{"formula": "amorphous 4:1:1 indium-gallium-zinc oxide", "case": "O atom (bonded to 4 In; to 3 In without the defect; 3.91 Å from the defect) at an O vacancy (charge +2; the missing O was bonded to 3 In and 1 Ga; nearest metals Ga at 2.3 Å, In at 2.6 Å, In at 2.6 Å, In at 2.6 Å and Zn at 2.7 Å)", "xc": "r²SCAN", "remark": "not checked against measurements; a learned potential made the glass; without the cell's charged background, about 0.2 eV higher per unit of positive charge; with the core hole its sign may differ", "initial-state O 1s core-level binding energy shift relative to the O average in the defect-free film [eV]": 0.19, "change in the atom's initial-state O 1s binding energy on introducing the defect [eV]": 0.00}
{"formula": "a-In-Ga-O (cation ratio In:Ga = 2:1)", "case": "O atom (of a hydroxyl; neighbours In at 2.19 Å (which has 6 O), In at 2.34 Å (6 O), In at 2.49 Å (6 O); H at 0.979 Å; 0.98 Å from the defect) at interstitial H (charge +1; as a hydroxyl; nearest metals In at 2.5 Å, In at 2.7 Å, In at 2.7 Å, In at 2.8 Å and In at 2.9 Å)", "xc": "r²SCAN", "remark": "not checked against measurements; a learned potential made the glass; without the cell's charged background, about 0.2 eV higher per unit of positive charge; with the core hole its sign may differ", "initial-state O 1s core-level binding energy shift relative to the O average in the defect-free film [eV]": 0.77, "change in the atom's initial-state O 1s binding energy on introducing the defect [eV]": 1.47}